Crystal & Space group & System & Theory & Result & measured \\
\hline
ZnCd$_4$Te$_5$ & No. 160 & (11$\bar{2}$3) surface plane & r2SCAN+rVV10 & surface energy σ 0.44 J/m2 & - \\
NbHfC$_2$ & No. 160 & - & r2SCAN & crystal density 10.11 g/cm^3; formation energy ΔE$_{cp}$ relative to the most competing phases 270 meV per atom; cohesion energy 7.63 eV atom⁻¹; D(E$_F$) 0.51 per eV per atom & - \\
Zr$_5$N$_2$ & No. 15 & interstitial Co (Co$_\text{i}$) & r2SCAN & E$_{bind}$ (single Co interstitial) -0.92 eV; relaxation volume of one Co interstitial 11.1 Å3; Δμ$_{tot}$ of the cell upon incorporation of a single Co atom 0.00 μ_B & - \\
Cd$_7$HgCu$_{16}$Si$_8$S$_{32}$ & No. 8 & - & HSE06 & mean atomic volume 19.5 Å³/atom & - \\
AlSmGe$_2$O$_7$ & No. 14 & (100) surface plane & r2SCAN & surface energy σ 1.09 J/m2 & - \\
Bi(N$_3$)$_3$ (bismuth triazide) & No. 2 & - & HSE06 & calculated band gap 3.08 eV & - \\
Cu3SbS3 & P212121 & - & r2SCAN & crystal density 5.06 g/cm^3; formation energy ΔE$_{cp}$ relative to the most competing phases 39 meV per atom; cohesion energy 3.57 eV atom⁻¹ & Cu3SbS3 (skinnerite, monoclinic, P21/c): density = 5.07 g/cm³ (single crystal) \\
Ta3Al & Cmcm & - & r2SCAN & crystal density 13.64 g/cm^3; formation energy ΔE$_{cp}$ relative to the most competing phases 38 meV per atom; cohesion energy 7.06 eV atom⁻¹; D(E$_F$) 0.40 per eV per atom & - \\